Crystal; Case; Theory; Remark; log10 of the uptake rate ratio, TiN(100) versus Si₃N₄, 150 °C; log10 of the uptake rate ratio, TiN(100) versus Si₃N₄, 250 °C; log10 of the uptake rate ratio, TiN(100) versus Si₃N₄, 350 °C
clean TiN(100) vs. amorphous Si₃N₄ (4.3 NH₂/nm², 4.3 NH/nm²); initial uptake of tricarbonyl(2,3-dimethylbutadiene)ruthenium with no inhibitor, precursor at 10 Pa; transition-state theory on r²SCAN+rVV10 (no better than guessing on published processes); "this method missed its lab check on sticking probabilities; first steps on ideal surfaces, not a film's selectivity; one patch of a glass that a learned potential made; the slab has a lower form; this approach missed its lab check on selectivity; uptake on TiN(100) is rough"; 17.0; 14.6; 12.9